Relaxed structures from a DFT study of Ga on Al's site near the interface of Al2O3 on Al0.25Ga0.75N(0001)

They can include metastable forms and reference structures, such as a clean host or a free molecule. Learned potentials proposed many of the starting structures, and made any amorphous part.

A periodic cell (Al70Ga57H4N75O79, charge +2), relaxed in r2SCAN:
285
Lattice="11.4785 0 0 -0.4415 11.47 0 -0.3357 -0.4538 23.5157" pbc="T T T"
N 3.512 0.914 0.054
N 2.539 4.016 0.126
N 10.948 4.801 0.135
N 7.846 5.504 0.095
N 0.831 10.123 0.134
N 0.371 1.698 0.216
N 8.728 2.41 0.186
N 4.713 6.313 0.204
N 6.925 8.583 0.2
N 3.953 9.339 0.247
N 6.545 0.162 0.337
N 1.733 7.095 0.286
N 9.133 10.937 0.34
N 5.615 3.186 0.401
N 10.047 7.855 0.353
Ga 2.19 2.195 0.749
Al 5.186 1.41 0.804
Ga 10.49 3.008 0.77
Ga 7.41 3.738 0.752
Ga 4.299 4.511 0.801
Ga 1.219 5.27 0.813
Ga 9.58 6.021 0.825
Ga 6.544 6.772 0.781
Ga 2.589 10.64 0.795
Ga 10.955 11.357 0.832
Al 8.295 0.712 0.893
Al 3.483 7.597 0.851
Ga 0.36 8.372 0.876
Ga 8.667 9.117 0.897
Al 5.675 9.834 0.858
N 5.177 1.383 2.734
N 2.16 2.178 2.719
N 10.522 2.975 2.723
N 3.399 7.569 2.739
N 2.564 10.676 2.747
N 8.246 0.688 2.777
N 7.415 3.74 2.756
N 4.313 4.506 2.769
N 1.24 5.311 2.765
N 9.616 6.024 2.78
N 6.526 6.808 2.752
N 0.398 8.315 2.811
N 8.729 9.099 2.825
N 5.664 9.893 2.752
N 10.955 11.382 2.774
Ga 5.638 3.193 3.337
Al 6.518 0.173 3.364
Al 3.439 0.934 3.369
Ga 0.372 1.703 3.372
Ga 8.756 2.464 3.378
Ga 2.533 3.981 3.361
Ga 10.952 4.754 3.392
Ga 7.845 5.525 3.379
Ga 4.75 6.306 3.366
Al 1.684 7.052 3.385
Ga 10.074 7.82 3.39
Ga 6.959 8.594 3.412
Ga 3.877 9.371 3.363
Ga 0.815 10.123 3.409
Ga 9.173 10.896 3.405
N 6.528 0.175 5.261
N 3.408 0.898 5.276
N 0.318 1.726 5.326
N 8.788 2.476 5.333
N 5.65 3.216 5.295
N 2.548 3.98 5.309
N 10.931 4.71 5.349
N 7.816 5.548 5.33
N 4.8 6.317 5.32
N 1.668 7.038 5.28
N 10.037 7.842 5.342
N 3.846 9.388 5.311
N 6.994 8.565 5.363
N 0.831 10.129 5.354
N 9.177 10.841 5.357
Ga 8.291 0.675 5.939
Ga 5.181 1.423 5.912
Ga 7.42 3.732 5.927
Ga 4.323 4.507 5.898
Ga 9.617 6.032 5.93
Al 6.534 6.815 5.915
Ga 3.427 7.586 5.921
Ga 0.351 8.331 5.941
Al 8.738 9.089 5.938
Ga 5.636 9.865 5.929
Al 2.555 10.631 5.936
Ga -0.085 -0.081 5.968
Ga 2.102 2.191 5.957
Al 10.513 2.961 5.958
Ga 1.225 5.261 5.958
N 4.277 4.491 7.835
N 6.539 6.804 7.8
N 8.755 9.095 7.835
N 2.572 10.601 7.832
N -0.055 -0.056 7.925
N 8.29 0.7 7.896
N 5.168 1.436 7.86
N 2.064 2.223 7.927
N 10.503 2.902 7.866
N 7.446 3.697 7.876
N 1.254 5.221 7.927
N 9.62 6.01 7.871
N 3.435 7.618 7.868
N 0.349 8.312 7.888
N 5.592 9.869 7.876
Ga 5.635 3.226 8.438
Ga 4.761 6.297 8.409
Ga 6.508 0.185 8.512
Ga 3.4 0.916 8.514
Al 0.336 1.684 8.541
Al 8.756 2.444 8.464
Al 2.575 3.964 8.476
Ga 10.911 4.716 8.509
Ga 7.842 5.52 8.474
Ga 1.679 7.048 8.503
Ga 10.06 7.794 8.511
Ga 6.968 8.612 8.451
Al 3.859 9.372 8.476
Ga 0.813 10.091 8.537
Ga 9.2 10.88 8.504
N 8.779 2.456 10.349
N 4.769 6.273 10.321
N 5.611 3.252 10.368
N 2.656 3.971 10.381
N 7.81 5.525 10.421
N 6.941 8.68 10.385
N 3.858 9.4 10.37
N 6.468 0.192 10.481
N 3.372 0.879 10.481
N 0.307 1.675 10.485
N 10.878 4.69 10.479
N 1.688 7.021 10.473
N 10.059 7.754 10.458
N 0.852 10.038 10.499
N 9.214 10.873 10.454
Ga 7.406 3.703 10.918
Ga 1.24 5.192 10.881
Ga 5.123 1.502 11.034
Al 10.465 2.92 11.037
Al 4.39 4.55 10.954
Ga 6.497 6.847 10.964
Ga 3.488 7.582 10.963
Ga 8.744 9.097 11.009
Al 5.595 9.888 10.996
Ga 8.285 0.678 11.059
Ga 2.089 2.22 11.054
Ga 0.342 8.251 11.133
Al 2.557 10.587 11.109
Ga -0.054 -0.184 11.171
Ga 9.541 6 11.166
H 8.35 0.696 12.602
O 7.342 3.329 12.749
O 4.771 4.747 12.697
O 1.181 4.986 12.713
O 6.575 7.322 12.738
O 5.332 9.859 12.735
O 3.834 7.416 12.768
O 9.044 8.947 12.84
O 4.735 2.007 12.854
O 10.415 2.952 12.862
O 2.599 10.763 12.901
O 1.865 2.413 12.971
O 8.987 6.094 12.996
O 0.211 7.871 13.039
O -0.247 10.732 12.975
Al 5.695 3.373 13.599
Al 0.52 3.554 13.65
Al 8.138 7.617 13.56
Al 8.774 2.793 13.718
Al 5.26 8.236 13.671
Al 3.922 5.933 13.77
Al 0.812 6.365 13.769
Al 4.171 10.708 13.834
Al 10.589 9.208 13.905
Al 3.311 2.18 13.973
Al 1.161 11.174 14.161
O 8.685 1.25 14.638
O -0.383 5.317 14.569
O 2.363 6.171 14.654
O 5.562 0.354 14.822
O 4.087 3.635 14.767
Al 9.318 5.654 14.758
O 6.963 8.461 14.822
O 5.025 6.688 14.89
O 4.241 9.26 14.862
O 3.104 0.699 14.968
O 0.441 0.803 15.04
O 8.989 3.913 15.018
O 9.585 7.561 14.995
O 6.618 2.876 15.1
O 0.779 9.659 15.085
O 9.499 10.16 15.117
Al 10.176 0.422 15.255
O 0.881 3.358 15.384
Al 7.05 1.035 15.485
O 7.526 5.835 15.518
Al 8.014 9.513 15.817
Al 6.372 7.101 15.944
Al 7.482 4.098 16.132
Al 4.538 0.732 16.346
Al -0.104 4.726 16.31
Al 2.327 6.367 16.413
O 7.285 10.948 16.417
Al 0.558 1.936 16.523
Al 4.328 3.913 16.506
Al 4.051 9.047 16.566
Al 1.056 9.121 16.712
O 10.336 1.253 16.781
O 9.746 5.629 16.802
O 0.685 6.194 16.831
Al 9.771 7.407 16.824
O 2.538 8.104 16.759
O 3.855 2.298 17.025
O 6.172 1.254 17.076
O 5.905 4.522 17.128
O 8.098 8.197 17.071
O 5.334 7.931 17.217
O 3.221 5.112 17.273
O 10.879 8.725 17.254
O 3.835 10.662 17.276
O -0.197 3.4 17.531
O 8.444 3.639 17.629
O 1.588 1.368 17.937
Al 9.569 2.324 17.933
Al 7.14 0.13 18.006
O 1.415 9.825 18.383
Al 9.05 5.15 18.516
O 8.49 1.016 18.639
Al 3.18 2.24 18.641
Al 10.671 9.51 18.835
Al 5.859 4.647 18.918
O 9.504 7.015 18.863
Ga 8.055 8.359 18.948
Al 5.04 7.661 18.97
Al 1.627 0.013 19.133
O 5.84 10.599 19.074
O -0.106 -0.284 19.215
O 2.093 3.591 19.211
Al 2.902 5.235 19.228
O 8.967 9.877 19.222
Al 0.244 3.393 19.327
O 4.616 5.966 19.263
O 3.677 8.755 19.271
Al 4.14 10.599 19.261
O 4.782 3.256 19.367
O 10.626 4.867 19.449
O 1.644 6.548 19.353
O 3.407 0.594 19.469
O 10.475 2.14 19.495
O 7.49 5.081 19.54
Al 1.903 8.347 19.545
Al 9.824 0.436 19.629
Al -0.243 6.576 19.703
O 6.567 7.844 19.762
O 0.062 8.383 19.889
O 1.621 -0.301 21.069
Al 5.192 2.913 21.079
O 0.544 3.554 21.218
O 3.047 5.058 21.156
O 3.952 10.56 21.217
O 9.276 0.547 21.331
O 6.638 2.035 21.343
O 5.758 4.66 21.438
O 2.002 8.604 21.357
O 3.511 2.268 21.484
O 8.91 3.768 21.48
Al 7.57 5.041 21.493
O 10.788 6.28 21.458
O 4.827 7.587 21.541
Al 3.222 0.418 21.607
O 8.036 6.826 21.6
O 7.262 9.632 21.584
Al 10.576 4.462 21.746
Al 6.645 8.045 21.665
O 10.109 9.221 21.71
Al 0.489 9.587 21.737
Al 8.306 2.04 21.809
Al 2.246 3.584 21.754
Al 4.462 5.84 21.846
Al 3.655 8.943 21.892
Al 9.64 7.487 22.046
Al 8.727 10.367 22.003
H 0.024 1.217 22.71
H 6.245 -0.324 22.825
H 1.356 6.669 22.78

A periodic cell (Al70Ga57H4N75O79, charge -1, net moment 1 μB), relaxed in r2SCAN:
285
Lattice="11.4785 0 0 -0.4415 11.47 0 -0.3357 -0.4538 23.5157" pbc="T T T"
N 3.49 0.884 0.017
N 5.573 3.175 0.029
N 8.719 2.393 0.143
N 2.523 3.997 0.123
N 10.945 4.796 0.113
N 7.838 5.489 0.061
N 0.797 10.09 0.06
N 0.352 1.681 0.191
N 4.705 6.286 0.203
N 6.914 8.585 0.188
N 6.531 0.16 0.312
N 1.733 7.081 0.275
N 10.037 7.844 0.323
N 3.945 9.328 0.257
N 9.108 10.919 0.324
Al 5.171 1.456 0.728
Ga 2.176 2.176 0.728
Ga 10.47 3.005 0.748
Ga 7.345 3.715 0.688
Ga 4.317 4.46 0.77
Ga 1.215 5.254 0.808
Ga 9.565 6 0.811
Ga 6.534 6.756 0.785
Al 3.482 7.571 0.848
Ga 2.56 10.622 0.765
Ga 10.951 11.339 0.806
Al 8.279 0.716 0.879
Ga 0.351 8.352 0.853
Ga 8.661 9.089 0.901
Al 5.662 9.833 0.863
N 5.166 1.391 2.67
N 2.148 2.167 2.7
N 10.509 2.969 2.7
N 7.391 3.724 2.684
N 4.309 4.488 2.726
N 6.516 6.796 2.737
N 3.391 7.558 2.733
N 5.655 9.892 2.747
N 2.546 10.668 2.723
N 10.941 11.371 2.748
N 8.232 0.682 2.756
N 1.233 5.305 2.758
N 9.604 6.013 2.763
N 0.388 8.306 2.793
N 8.718 9.09 2.816
Al 6.497 0.182 3.342
Al 3.438 0.931 3.338
Ga 5.633 3.192 3.323
Ga 2.541 3.975 3.346
Ga 0.359 1.698 3.356
Ga 8.729 2.474 3.354
Ga 10.943 4.745 3.381
Ga 7.825 5.499 3.361
Ga 4.745 6.281 3.356
Al 1.677 7.045 3.378
Ga 10.063 7.806 3.385
Ga 6.946 8.577 3.408
Ga 3.863 9.363 3.351
Ga 0.801 10.115 3.399
Ga 9.157 10.891 3.394
N 6.518 0.178 5.241
N 3.402 0.895 5.255
N 0.308 1.722 5.314
N 8.781 2.475 5.314
N 5.642 3.213 5.282
N 2.541 3.976 5.298
N 10.923 4.704 5.342
N 7.807 5.544 5.316
N 4.792 6.315 5.313
N 1.661 7.036 5.275
N 10.031 7.839 5.336
N 3.836 9.387 5.302
N 0.823 10.127 5.345
N 9.167 10.837 5.347
N 6.986 8.56 5.359
Ga 8.282 0.68 5.928
Ga 5.173 1.429 5.905
Ga 2.095 2.192 5.946
Al 10.501 2.957 5.949
Ga 7.413 3.732 5.921
Ga 4.317 4.506 5.893
Ga 9.603 6.025 5.924
Al 6.527 6.806 5.913
Ga 3.425 7.581 5.92
Ga 0.344 8.327 5.941
Al 8.731 9.085 5.934
Ga 5.63 9.867 5.918
Al 2.548 10.632 5.927
Ga 11.385 -0.082 5.963
Ga 1.22 5.254 5.952
N 4.269 4.497 7.837
N 6.533 6.809 7.801
N 8.752 9.1 7.831
N 2.567 10.608 7.828
N -0.059 -0.048 7.925
N 8.284 0.708 7.889
N 5.159 1.447 7.858
N 2.057 2.23 7.928
N 10.496 2.904 7.861
N 7.44 3.7 7.877
N 1.252 5.227 7.931
N 9.618 6.013 7.869
N 3.431 7.627 7.875
N 0.347 8.318 7.892
N 5.583 9.877 7.869
Ga 5.628 3.238 8.442
Ga 4.757 6.302 8.417
Ga 6.962 8.619 8.444
Ga 6.502 0.194 8.505
Ga 3.395 0.923 8.513
Al 0.329 1.692 8.544
Al 8.749 2.449 8.466
Al 2.572 3.972 8.482
Ga 10.908 4.72 8.508
Ga 7.841 5.526 8.472
Ga 1.678 7.054 8.512
Ga 10.057 7.795 8.512
Al 3.855 9.381 8.475
Ga 0.807 10.097 8.54
Ga 9.194 10.886 8.504
N 4.769 6.284 10.339
N 8.778 2.467 10.353
N 5.605 3.274 10.383
N 2.657 3.983 10.396
N 7.814 5.54 10.425
N 6.939 8.7 10.381
N 3.856 9.419 10.375
N 6.462 0.208 10.471
N 3.369 0.892 10.488
N 0.302 1.687 10.497
N 10.876 4.697 10.485
N 1.693 7.032 10.492
N 10.061 7.763 10.464
N 0.852 10.05 10.51
N 9.215 10.886 10.453
Ga 7.408 3.718 10.917
Ga 1.235 5.201 10.892
Ga 5.124 1.517 11.032
Al 10.459 2.933 11.047
Al 4.385 4.567 10.986
Ga 6.505 6.867 10.962
Ga 3.494 7.601 10.977
Ga 8.748 9.11 11.004
Al 5.598 9.91 10.989
Ga 8.281 0.685 11.068
Ga 2.084 2.232 11.063
Al 2.554 10.604 11.117
Ga -0.059 -0.178 11.187
Ga 9.542 6.011 11.181
Ga 0.34 8.261 11.15
H 8.309 0.696 12.603
O 4.747 4.773 12.749
O 1.162 4.993 12.727
O 6.601 7.341 12.735
O 5.349 9.902 12.732
O 7.342 3.373 12.756
O 3.875 7.48 12.785
O 9.065 8.97 12.833
O 4.738 2.035 12.857
O 10.409 2.978 12.878
O 2.597 10.793 12.918
O 1.871 2.427 12.992
O 9.001 6.113 13.021
O -0.244 10.733 12.999
O 0.23 7.887 13.065
Al 5.695 3.401 13.622
Al 8.159 7.652 13.562
Al 8.766 2.858 13.748
Al 0.52 3.561 13.667
Al 5.324 8.286 13.696
Al 3.986 6.031 13.806
Al 0.833 6.379 13.784
Al 4.179 10.729 13.824
Al 10.575 9.203 13.948
Al 3.321 2.184 13.987
Al 1.144 11.175 14.188
O 8.686 1.29 14.631
O -0.366 5.367 14.609
O 2.402 6.177 14.658
O 5.541 0.4 14.815
O 4.14 3.563 14.842
Al 9.332 5.71 14.804
O 6.965 8.564 14.766
O 5.1 6.771 14.926
O 4.246 9.304 14.863
O 3.088 0.719 15.006
O 9.591 7.609 15.001
O 0.433 0.819 15.055
O 6.679 2.922 15.088
O 9.025 3.957 15.059
O 0.765 9.674 15.132
O 9.476 10.2 15.129
Al 10.165 0.454 15.259
Al 7.037 1.096 15.433
O 0.861 3.364 15.404
O 7.521 5.855 15.54
Al 8 9.555 15.854
Al 6.506 7.237 16.015
Al 7.495 4.141 16.186
Al 4.497 0.765 16.349
Al -0.117 4.746 16.333
Al 2.35 6.354 16.425
O 7.259 11.022 16.419
Al 0.555 1.934 16.552
Al 4.35 3.876 16.585
Al 4.028 9.037 16.552
O 2.517 8.103 16.736
O 10.31 1.278 16.788
O 9.745 5.699 16.824
Al 1.006 9.131 16.775
O 0.74 6.138 16.899
Al 9.647 7.483 16.916
O 6.138 1.36 17.028
O 7.984 8.186 17
O 3.811 2.282 17.13
O 5.929 4.426 17.238
O 5.309 7.957 17.225
O 3.267 5.123 17.29
O 10.827 8.777 17.295
O 3.926 10.668 17.284
O -0.213 3.411 17.548
O 8.487 3.706 17.665
Al 7.149 0.325 17.935
O 1.512 1.326 17.983
Al 9.61 2.391 17.951
O 1.577 9.812 18.373
Al 9.074 5.251 18.558
O 8.48 1.124 18.658
Al 3.269 2.243 18.811
O 9.724 7.128 18.865
Al 5.041 7.561 18.935
Al 10.317 9.219 18.966
Al 1.535 -0.07 19.105
Al 5.886 4.54 19.064
O 8.738 10.057 19.138
O 5.853 10.751 19.065
O 2.097 3.594 19.199
Al 2.913 5.218 19.245
Al 4.057 10.573 19.21
O -0.611 10.937 19.189
Al 0.273 3.37 19.334
O 4.63 5.904 19.303
O 3.74 8.728 19.259
O 1.686 6.563 19.364
O 3.388 0.535 19.464
O 10.557 2.066 19.48
O 4.784 3.182 19.529
O 10.639 4.848 19.486
Al 1.946 8.365 19.534
Al 9.852 0.396 19.555
O 7.527 5.115 19.576
Ga 7.119 9.552 19.625
Al -0.184 6.574 19.691
O 6.487 7.902 19.805
O 0.127 8.427 19.952
O 1.584 -0.342 21.026
O 6.708 1.996 21.209
O 0.54 3.53 21.213
O 3.032 5.032 21.174
O 3.969 10.529 21.186
O 9.281 0.514 21.277
O 2.046 8.588 21.35
O 3.392 2.202 21.426
Al 5.218 2.846 21.426
O 5.783 4.676 21.411
O 8.931 3.759 21.466
Al 7.585 5.038 21.517
O 10.815 6.286 21.454
O 7.228 9.645 21.5
Al 3.175 0.377 21.564
O 8.019 6.83 21.608
O 4.808 7.555 21.598
O 10.014 9.196 21.604
Al 0.47 9.521 21.634
Al 10.585 4.463 21.72
Al 8.326 2.029 21.764
Al 2.228 3.552 21.763
Al 6.617 7.973 21.763
Al 4.455 5.808 21.854
Al 3.666 8.923 21.912
Al 9.625 7.458 22.013
Al 8.732 10.386 22.022
H 0.013 1.203 22.684
H 6.223 -0.315 22.802
H 1.363 6.648 22.77

A periodic cell (Al70Ga57H4N75O79), relaxed in r2SCAN:
285
Lattice="11.4785 0 0 -0.4415 11.47 0 -0.3357 -0.4538 23.5157" pbc="T T T"
N 3.483 0.91 0.013
N 5.627 3.17 0.025
N 2.551 3.998 0.099
N 10.96 4.794 0.116
N 7.86 5.512 0.059
N 0.79 10.094 0.061
N 0.361 1.688 0.202
N 8.741 2.406 0.159
N 4.718 6.288 0.164
N 6.914 8.616 0.16
N 3.943 9.334 0.236
N 6.534 0.173 0.317
N 1.736 7.083 0.265
N 10.036 7.851 0.326
N 9.114 10.928 0.329
Al 5.18 1.459 0.726
Ga 2.179 2.189 0.733
Ga 7.383 3.734 0.702
Ga 4.349 4.464 0.745
Ga 2.559 10.63 0.748
Ga 10.489 3.009 0.764
Ga 1.237 5.255 0.794
Ga 9.584 6.011 0.816
Ga 6.545 6.788 0.754
Al 3.492 7.573 0.825
Ga 0.352 8.355 0.849
Al 5.66 9.846 0.848
Ga 10.95 11.344 0.809
Al 8.284 0.723 0.883
Ga 8.657 9.103 0.894
N 5.17 1.399 2.666
N 2.153 2.175 2.701
N 10.519 2.974 2.711
N 7.404 3.734 2.688
N 4.324 4.491 2.704
N 1.246 5.305 2.746
N 6.524 6.805 2.716
N 3.401 7.56 2.715
N 5.656 9.898 2.737
N 2.551 10.674 2.71
N 8.239 0.69 2.76
N 9.616 6.017 2.764
N 0.395 8.309 2.788
N 8.721 9.096 2.812
N 10.948 11.376 2.751
Al 6.501 0.187 3.338
Al 3.444 0.935 3.334
Ga 5.642 3.197 3.319
Ga 2.556 3.981 3.34
Ga 4.756 6.286 3.341
Ga 3.867 9.367 3.339
Ga 0.367 1.701 3.36
Ga 8.738 2.479 3.36
Ga 10.956 4.751 3.382
Ga 7.832 5.513 3.355
Al 1.687 7.048 3.367
Ga 10.068 7.814 3.38
Ga 6.947 8.585 3.4
Ga 0.809 10.119 3.393
Ga 9.161 10.896 3.393
N 6.52 0.182 5.238
N 3.407 0.899 5.25
N 0.315 1.725 5.315
N 8.784 2.48 5.314
N 5.646 3.216 5.274
N 2.549 3.979 5.291
N 10.931 4.709 5.339
N 7.81 5.549 5.307
N 4.796 6.316 5.3
N 1.668 7.038 5.265
N 10.035 7.843 5.33
N 3.839 9.389 5.291
N 0.828 10.13 5.338
N 9.171 10.842 5.344
N 6.987 8.565 5.35
Ga 8.283 0.683 5.929
Ga 5.177 1.432 5.906
Ga 2.102 2.194 5.946
Ga 7.415 3.737 5.918
Ga 4.323 4.509 5.892
Ga 1.228 5.258 5.948
Ga 9.606 6.029 5.917
Al 6.529 6.81 5.908
Ga 3.431 7.584 5.914
Ga 0.35 8.329 5.933
Al 8.732 9.089 5.928
Ga 5.631 9.871 5.915
Al 2.554 10.634 5.925
Ga 11.391 -0.081 5.961
Al 10.505 2.96 5.95
N 4.273 4.495 7.833
N 6.532 6.809 7.795
N 8.751 9.101 7.823
N 2.573 10.61 7.824
N -0.054 -0.049 7.917
N 8.285 0.709 7.886
N 5.162 1.448 7.856
N 2.061 2.229 7.923
N 10.497 2.905 7.86
N 7.437 3.7 7.87
N 1.256 5.227 7.922
N 9.616 6.013 7.857
N 3.436 7.627 7.867
N 0.352 8.318 7.879
N 5.584 9.879 7.862
Ga 4.758 6.3 8.418
Ga 6.96 8.621 8.443
Ga 6.503 0.194 8.513
Ga 3.399 0.923 8.52
Al 0.333 1.69 8.543
Al 8.746 2.451 8.47
Ga 5.63 3.235 8.452
Al 2.575 3.97 8.483
Ga 10.909 4.723 8.499
Ga 7.838 5.523 8.468
Ga 1.682 7.055 8.505
Ga 10.059 7.796 8.498
Al 3.858 9.383 8.481
Ga 0.815 10.098 8.538
Ga 9.196 10.887 8.5
N 4.764 6.277 10.337
N 8.769 2.471 10.354
N 5.602 3.266 10.392
N 2.653 3.979 10.394
N 7.806 5.533 10.414
N 10.065 7.762 10.44
N 6.933 8.7 10.376
N 3.856 9.418 10.38
N 9.218 10.885 10.442
N 6.462 0.207 10.475
N 3.369 0.895 10.489
N 0.302 1.687 10.491
N 10.877 4.702 10.465
N 1.693 7.03 10.478
N 0.86 10.05 10.499
Ga 7.4 3.716 10.945
Ga 1.234 5.201 10.886
Al 10.454 2.937 11.035
Al 4.383 4.56 10.997
Ga 6.5 6.865 10.959
Ga 3.493 7.6 10.978
Ga 8.746 9.108 10.988
Al 5.595 9.912 11.011
Ga 8.285 0.682 11.082
Ga 5.123 1.51 11.054
Ga 2.081 2.228 11.074
Ga 0.341 8.263 11.135
Al 2.557 10.607 11.147
Ga -0.056 -0.181 11.185
Ga 9.539 6.013 11.156
H 8.338 0.678 12.614
O 1.157 4.987 12.718
O 6.579 7.339 12.725
O 7.329 3.366 12.785
O 4.738 4.746 12.758
O 3.86 7.469 12.784
O 9.063 8.946 12.802
O 5.333 9.923 12.754
O 4.737 1.992 12.893
O 10.399 3.008 12.852
O 2.61 10.826 12.933
O 1.853 2.415 13.002
O 8.989 6.099 12.977
O 0.231 7.877 13.036
O -0.217 10.718 12.971
Al 8.144 7.644 13.55
Al 8.78 2.856 13.748
Al 5.69 3.365 13.666
Al 0.495 3.558 13.657
Al 5.302 8.293 13.702
Al 3.979 6.016 13.803
Al 0.83 6.376 13.771
Al 10.582 9.209 13.909
Al 4.175 10.764 13.873
Al 3.3 2.157 14.012
Al 1.502 -0.262 14.252
O 8.641 1.349 14.624
O -0.37 5.368 14.597
O 2.389 6.166 14.655
O 6.933 8.549 14.749
Al 9.323 5.705 14.752
O 5.549 0.401 14.938
O 4.096 3.562 14.85
O 5.076 6.761 14.93
O 4.23 9.306 14.878
O 3.029 0.718 15.044
O 9.579 7.556 14.959
O 0.218 0.733 15.122
O 9.027 3.965 15.063
O 0.768 9.656 15.13
O 9.504 10.078 15.1
O 6.62 2.932 15.174
O 0.766 3.315 15.397
Al 9.857 0.326 15.456
O 7.516 5.864 15.485
Al 7.083 1.055 15.642
Al 7.972 9.54 15.826
Al 6.489 7.228 16.006
Al 7.49 4.174 16.158
Al -0.16 4.732 16.322
O 7.552 11.123 16.268
Al 4.573 0.742 16.432
Al 2.335 6.346 16.418
Al 0.338 1.893 16.496
Al 4.373 3.893 16.576
Al 3.998 9.021 16.56
O 9.737 5.722 16.837
Al 9.625 7.501 16.84
O 2.481 8.091 16.754
Al 0.968 9.129 16.779
O 10.147 1.258 16.925
O 0.744 6.077 16.916
O 7.962 8.157 16.964
O 3.821 2.292 17.143
O 6.155 1.341 17.204
O 5.925 4.511 17.219
O 5.278 7.938 17.227
O 3.27 5.126 17.304
O 10.792 8.77 17.307
O 3.89 10.642 17.324
O -0.283 3.406 17.551
O 8.421 3.777 17.696
O 1.362 1.228 17.884
Al 9.513 2.446 18.042
O 1.548 9.802 18.388
Al 2.803 2.055 18.5
Al 9.074 5.338 18.551
Al 6.562 1.441 18.948
O 8.325 1.351 18.92
O 9.692 7.17 18.896
Al 6.015 4.573 19.028
Al 5.046 7.58 18.951
Al 10.179 9.173 18.983
Al 1.413 -0.143 19.136
O 2.091 3.554 19.137
Al 2.897 5.232 19.198
O 8.628 10.132 19.171
Al 3.93 10.598 19.211
O -0.704 10.894 19.192
O 6.069 -0.296 19.32
Al 0.222 3.411 19.332
O 4.684 5.868 19.318
O 3.707 8.72 19.277
O 3.213 0.564 19.426
O 1.662 6.553 19.374
Al 9.773 0.409 19.533
O 10.577 2.061 19.501
O 5.502 2.911 19.477
O 10.619 4.878 19.487
Al 1.911 8.355 19.534
O 7.571 5.229 19.603
Ga 6.921 9.928 19.619
Al -0.209 6.6 19.705
O 6.436 8.18 19.774
O 0.089 8.437 19.953
O 1.514 -0.33 21.048
O 3.076 5.001 21.102
O 6.776 1.763 21.235
O 0.575 3.577 21.193
O 3.837 10.539 21.176
O 9.375 0.531 21.319
O 3.511 2.235 21.389
O 5.818 4.623 21.423
O 2.002 8.561 21.356
Al 5.35 2.781 21.474
O 8.922 3.762 21.468
Al 7.602 5.089 21.532
O 10.783 6.29 21.466
O 7.166 9.791 21.521
Al 3.125 0.412 21.563
O 7.975 6.897 21.595
O 4.809 7.556 21.562
O 9.982 9.191 21.607
Al 0.433 9.512 21.633
Al 2.281 3.544 21.737
Al 10.592 4.47 21.728
Al 6.608 8.087 21.693
Al 8.405 2.005 21.783
Al 4.49 5.794 21.806
Al 3.63 8.914 21.885
Al 9.595 7.469 22.017
Al 8.727 10.404 22.02
H 0.01 1.199 22.696
H 6.257 -0.3 22.808
H 1.359 6.661 22.76
